{"compound": "La2Pd4InAl", "space_group": "P-3m1", "method": "r²SCAN", "width of the hyperbolic region [eV]": 0.00, "absorptive part ε2 of the interband dielectric function averaged from 800 to 2500 nm": 26}
{"compound": "orthorhombic CuAu3Al2", "space_group": "Imma", "method": "r²SCAN", "atomic volume [Å³/atom]": 15}
{"compound": "orthorhombic BaCuAs2", "space_group": "Cmcm", "method": "r²SCAN", "absorptive part ε2 of the interband dielectric function averaged from 800 to 2500 nm": 13}
{"compound": "tetragonal BaCoGa6", "space_group": "P4/mmm", "method": "r²SCAN", "product of resistivity and electron mean free path along the least favourable axis [×10⁻¹⁶ Ω m²]": 30.1}
{"compound": "Cs2PuO2Br4", "space_group": "P21/c", "method": "r2SCAN+U", "calculated smallest direct band-gap energy Eg,dir [eV]": 1.41, "calculated band gap including spin-orbit coupling [eV]": 1.36}
{"compound": "orthorhombic Y2CuAg", "space_group": "Amm2", "method": "r²SCAN", "interband contribution to ε2 at 0.5 eV": 71, "interband contribution to ε2 at 0.75 eV": 51, "interband contribution to ε2 at 1 eV": 35, "interband contribution to ε2 at 1.25 eV": 31, "interband contribution to ε2 at 1.5 eV": 21, "interband contribution to ε2 at 2 eV": 10}
{"compound": "rhombohedral Co2Fe3Ti(PO4)6", "space_group": "R3", "method": "r2SCAN+U", "logarithmic volume derivative of the magnetic moment": -0.24, "B [GPa]": 126}
{"compound": "hexagonal TiPdAl", "space_group": "P6_3/mmc", "method": "r²SCAN", "formation energy [eV atom⁻¹]": -0.7}